Zn2Mo3O8 (space group P63mc) by Boltzmann equation in r²SCAN+U → coherence fraction κC/κL at 300 K (r2SCAN+U, BTE) 3.37 %, lattice thermal conductivity anisotropy κ_max/κ_min at 300 K (r2SCAN+U, BTE) 1.60, lowest directional κL at 300 K (r2SCAN+U, phonon BTE) 7.12 W m-1 K-1, average phonon linewidth-to-frequency ratio at 300 K from the Boltzmann transport equation with r2SCAN+U 1.29 %, average lattice thermal conductivity at 300 K from the Boltzmann transport equation with r2SCAN+U 9.95 W m-1 K-1
Be3WN4(111) surface (space group P-43m) by r²SCAN → surface energy σ 1.77 J/m^2
LiCu5V2S8 (space group P-42m) by HSE → D_calc 3.35 g/cm^3, formation energy ΔEcp relative to the most competing phases 7 meV atom⁻¹
Ca4DyO5 (space group I4/m) by HSE → atomic volume 13.7 Å^3/atom
Mg3BeSe4 (space group I-42m) by r²SCAN+rVV10 → magnetic moment per atom 0.00 μB per atom
K3InP2 (space group Ibam) by r²SCAN+rVV10 → D_calc 2.64 g/cm^3, formation energy ΔEcp relative to the most competing phases -21 meV atom⁻¹, cohesive energy Ec 2.61 eV atom⁻¹ [measured: density = 2.58 g/cm³ (orthorhombic, X-ray density)]
CdBe5Se6 (space group P-4m2), carriers: holes by a thermal average over PBEsol's bands (fitted to HSE06's, with spin-orbit coupling) → hole conductivity effective mass (HSE06 bands) 1.000 m₀
Ge2TeSe2 (space group P4/nmm) by vdW-DF3-opt2 → ΔEf -0.12 eV atom⁻¹
Ba2TiPoO6 (space group R3) by HSE → theoretical smallest direct gap 3.83 eV, D_calc 6.98 g/cm^3
HfOSe (space group P213), temperature: 300 by Boltzmann equation in PET-MAD, on a structure that the potential relaxed and DFT didn't → coherence (tunnelling) conductivity normalised to total κL at 300 K (BTE, MLIP force constants) 1.58 %, fraction of the scattering of heat-carrying phonons arising from four-phonon (4ph) processes at 300 K in a Boltzmann transport calculation with a machine learning interatomic potential (MLIP) 3.3 %, κ-weighted median phonon MFP (MLIP, BTE, 300 K) 43.7 nm, a-axis lattice thermal conductivity at 300 K (BTE, machine-learned potential) 7.13 W m-1 K-1, phononic thermal conductivity κph parallel to the crystallographic b axis at 300 K from the BTE with a machine learning potential (MLP) 7.13 W m-1 K-1, lattice thermal conductivity κL in the c direction at 300 K from the phonon BTE with a machine learning interatomic potential 7.13 W m-1 K-1
AuGaO2 (space group R-3m) by HSE → theoretical smallest direct gap 2.95 eV, theoretical Eg (with SOC) 0.98 eV, D_calc 10.30 g/cm^3, formation energy ΔEcp relative to the most competing phases 31 meV atom⁻¹
Cs4Mg3Cl10 (space group Cmce) by r²SCAN → bulk modulus 19 GPa
La3Al2O7 (space group I4/mmm) by r²SCAN+rVV10, from the optical spectrum → Drude plasma energy ħω_p 1.91 eV
CH2O2F2·HF (space group P-1) by r²SCAN+rVV10 → formation energy ΔEcp relative to the most competing phases 81 meV atom⁻¹
Cu2GeTe3 (space group Pm) by r²SCAN+rVV10, for the best-conducting or the mean polarisation (remark: above a zero of ε1 at 1.89 eV that is too damped to count) → first plasmon energy Ep (best-conducting or mean polarisation) 16.17 eV
ZrNi4Zn (space group F-43m) by r²SCAN → hyperbolic bandwidth 0.00 eV, chroma √(a*² + b*²) 9, CIELAB L* 79, colour coordinate a* 8, CIELAB b* 5, smallest eigenvalue of the plasma frequency tensor 2.97 eV